Simulation summary

formula & symmetry & case & functional & result \\
\hline
yttrium hypocarbide (Y2C) & R-3m, no. 166 & - & PBE & resistivity times mean free path, ρλ (in the basal plane) 14.80 10⁻¹⁶ Ω m²; resistivity times mean free path, ρλ (along c) 38.25 10⁻¹⁶ Ω m² \\
B11 CuTi & - & under biaxial strain of +3% in the (001) plane & r2SCAN & resistivity times mean free path, ρλ (in the basal plane) 10.71 10⁻¹⁶ Ω m²; resistivity times mean free path, ρλ (along c) 20.93 10⁻¹⁶ Ω m²; energy relative to the unstrained cell 14.27 meV/atom; mean in-plane stress, positive in tension 5.582 GPa \\
WZrGe2 & P-6m2, no. 187 & - & r2SCAN & resistivity times mean free path, ρλ (in the basal plane) 9.828 10⁻¹⁶ Ω m²; resistivity times mean free path, ρλ (along c) 11.27 10⁻¹⁶ Ω m² \\
bcc vanadium metal & - & uniaxial strain ∥ [001]: +1.5% & PBE & resistivity times mean free path, ρλ (in the basal plane) 3.493 10⁻¹⁶ Ω m²; resistivity times mean free path, ρλ (along c) 3.547 10⁻¹⁶ Ω m²; energy relative to the unstrained cell 1.149 meV/atom; uniaxial stress, positive in tension 2.146 GPa \\
TaNbGe2 & P-6m2 & - & r2SCAN & resistivity times mean free path, ρλ (in the basal plane) 14.19 10⁻¹⁶ Ω m²; resistivity times mean free path, ρλ (along c) 8.191 10⁻¹⁶ Ω m² \\
hcp elemental magnesium & P63/mmc, no. 194 & under 8 GPa pressure & RPBE & resistivity times mean free path, ρλ (in the basal plane) 10.55 10⁻¹⁶ Ω m²; resistivity times mean free path, ρλ (along c) 9.051 10⁻¹⁶ Ω m² \\
rock-salt zirconium(IV) carbide & Fm-3m, no. 225 & under biaxial strain of +2.25% in the (001) plane, other dimensions fixed & PBEsol & resistivity times mean free path, ρλ (in the basal plane) 29.81 10⁻¹⁶ Ω m²; resistivity times mean free path, ρλ (along c) 33.36 10⁻¹⁶ Ω m²; energy relative to the unstrained cell 22.44 meV/atom; mean in-plane stress, positive in tension 11.85 GPa \\
VZrN & P4/nmm, no. 129 & - & PBEsol & resistivity times mean free path, ρλ (in the basal plane) 12.05 10⁻¹⁶ Ω m²; resistivity times mean free path, ρλ (along c) 10.48 10⁻¹⁶ Ω m²; Poisson's ratio (Hill average) 0.249; longitudinal speed of sound in a polycrystal 7.796 km/s; transverse speed of sound in a polycrystal 4.504 km/s; elastic Debye temperature 641.6 K \\
hcp scandium & P63/mmc, no. 194 & - & PBE & resistivity times mean free path, ρλ (in the basal plane) 13.64 10⁻¹⁶ Ω m²; resistivity times mean free path, ρλ (along c) 4.986 10⁻¹⁶ Ω m² \\
hcp metallic silver & P63/mmc, no. 194 & - & LDA (VWN) & resistivity times mean free path, ρλ (in the basal plane) 7.979 10⁻¹⁶ Ω m²; resistivity times mean free path, ρλ (along c) 8.720 10⁻¹⁶ Ω m² \\
SnCuAg2 & I-4m2, no. 119 & - & r2SCAN & resistivity times mean free path, ρλ (in the basal plane) 12.56 10⁻¹⁶ Ω m²; resistivity times mean free path, ρλ (along c) 15.20 10⁻¹⁶ Ω m²; Poisson's ratio (Hill average) 0.405; longitudinal speed of sound in a polycrystal 3.581 km/s; transverse speed of sound in a polycrystal 1.433 km/s; elastic Debye temperature 186.8 K \\
infinite-layer CuCaO2 & - & - & r2SCAN & resistivity times mean free path, ρλ (in the basal plane) 12.41 10⁻¹⁶ Ω m²; resistivity times mean free path, ρλ (along c) 958.7 10⁻¹⁶ Ω m² \\
rock-salt lanthanum monosulphide & - & under biaxial strain of +3% in the (001) plane & PBE & resistivity times mean free path, ρλ (in the basal plane) 12.18 10⁻¹⁶ Ω m²; resistivity times mean free path, ρλ (along c) 10.54 10⁻¹⁶ Ω m² \\
fcc iridium & - & under biaxial strain of -1.5% in the (001) plane & PBEsol & resistivity times mean free path, ρλ (in the basal plane) 3.711 10⁻¹⁶ Ω m²; resistivity times mean free path, ρλ (along c) 3.425 10⁻¹⁶ Ω m²; energy relative to the unstrained cell 14.80 meV/atom; mean in-plane stress, positive in tension -11.50 GPa \\
osmium (Os) & P63/mmc, no. 194 & - & optB86b-vdW & resistivity times mean free path, ρλ (in the basal plane) 6.402 10⁻¹⁶ Ω m²; resistivity times mean free path, ρλ (along c) 4.326 10⁻¹⁶ Ω m² \\
beta-elemental tin & - & - & PBE & resistivity times mean free path, ρλ (in the basal plane) 7.875 10⁻¹⁶ Ω m²; resistivity times mean free path, ρλ (along c) 9.489 10⁻¹⁶ Ω m² \\
α-titanium & P63/mmc, no. 194 & under biaxial strain of +1.6% in the (0001) plane & PBEsol & resistivity times mean free path, ρλ (in the basal plane) 11.80 10⁻¹⁶ Ω m²; resistivity times mean free path, ρλ (along c) 10.70 10⁻¹⁶ Ω m²; energy relative to the unstrained cell 4.850 meV/atom; mean in-plane stress, positive in tension 3.103 GPa \\
ZrHfCN & P4/mmm & on the lattice of TiHfCN & PBEsol & resistivity times mean free path, ρλ (in the basal plane) 10.84 10⁻¹⁶ Ω m²; resistivity times mean free path, ρλ (along c) 9.765 10⁻¹⁶ Ω m² \\
CsCl-type RuSc & - & under biaxial strain of +1% in the (001) plane, other dimensions fixed & r2SCAN & resistivity times mean free path, ρλ (in the basal plane) 6.636 10⁻¹⁶ Ω m²; resistivity times mean free path, ρλ (along c) 6.469 10⁻¹⁶ Ω m²; energy relative to the unstrained cell 3.439 meV/atom; mean in-plane stress, positive in tension 3.366 GPa \\
fcc aluminium & - & under biaxial strain of +0.8% in the (111) plane & r2SCAN & resistivity times mean free path, ρλ (in the basal plane) 5.300 10⁻¹⁶ Ω m²; resistivity times mean free path, ρλ (along c) 5.424 10⁻¹⁶ Ω m²; energy relative to the unstrained cell 1.111 meV/atom; mean in-plane stress, positive in tension 1.375 GPa \\
distrontium nitride (Sr2N) & R-3m, no. 166 & at the lattice parameters of Ca2N & WC & resistivity times mean free path, ρλ (in the basal plane) 22.61 10⁻¹⁶ Ω m²; resistivity times mean free path, ρλ (along c) 96.20 10⁻¹⁶ Ω m² \\
AlB2-type tantalum diboride & - & - & r2SCAN & resistivity times mean free path, ρλ (in the basal plane) 5.836 10⁻¹⁶ Ω m²; resistivity times mean free path, ρλ (along c) 5.681 10⁻¹⁶ Ω m² \\
Ru2Nb & I4/mmm, no. 139 & - & r2SCAN & resistivity times mean free path, ρλ (in the basal plane) 6.973 10⁻¹⁶ Ω m²; resistivity times mean free path, ρλ (along c) 16.77 10⁻¹⁶ Ω m² \\
VNb2CN2 & I4/mmm & - & PBEsol & resistivity times mean free path, ρλ (in the basal plane) 4.628 10⁻¹⁶ Ω m²; resistivity times mean free path, ρλ (along c) 9.812 10⁻¹⁶ Ω m²; Poisson's ratio (Hill average) 0.240; longitudinal speed of sound in a polycrystal 7.925 km/s; transverse speed of sound in a polycrystal 4.636 km/s; elastic Debye temperature 707.7 K \\